We ran PBEsol on N diffusion along the coincidence interface of Cu(111) with N-terminated WC-type TaN(0001) (matched at 4:3 surface cells, rotated by 30°, TaN strained by -0.6% and -0.6%) (remark: the same calculation in r2SCAN missed its lab check; an idealized interface) and found that its solute segregation energy from the preferred site in bulk copper (negative for binding) is -0.03 eV. When diffusive transport of silver along the Cu(111)/TiN(111) coincidence interface (TiN terminated by N) (coincidence-site match of 4:3 surface cells, θ = 30°, TiN strain -2.4%, -2.4%) is calculated with RPBE (remark: the same calculation in r2SCAN missed its lab check; an idealized interface), the solute segregation energy from the preferred site in bulk copper (negative for binding) is -0.07 eV. We ran PBEsol on C diffusion along the coincidence interface of Cu(111) with Mo(110) (coincidence lattice with 10:8 surface cells, θ = 5.3°, ε(Mo) = 0.3%, -1.7%) (remark: the same calculation in r2SCAN missed its lab check; an idealized interface) and found that its solute segregation energy from the preferred site in bulk copper (negative for binding) is -1.97 eV. When Ag diffusion along the coincidence interface of Cu(111) with Ti(0001) (coincidence lattice with 4:3 surface cells, θ = 30°, ε(Ti) = -0.6%, -0.6%) is calculated with RPBE (remark: the same calculation in r2SCAN missed its lab check; an idealized interface; may depend on the cell's width), the solute segregation energy from the preferred site in bulk copper (negative for binding) is -0.12 eV. We ran RPBE on migration of Ge along a Σ3 [1-10](111) symmetric tilt grain boundary in fcc-Cu (remark: the same calculation in r2SCAN missed its lab check) and found that its solute segregation energy from the preferred site in bulk copper (negative for binding) is 0.00 eV. We ran RPBE on Zn diffusion along the coincidence interface between Cu (111) and the O-terminated (0001) face of α-quartz SiO2 (coincidence-site match of 4:1 surface cells, θ = 0°, SiO2 strain 2.8%, 2.8%) (remark: the same calculation in r2SCAN missed its lab check; an idealized interface) and found that its solute segregation energy from the preferred site in bulk copper (negative for binding) is -0.14 eV.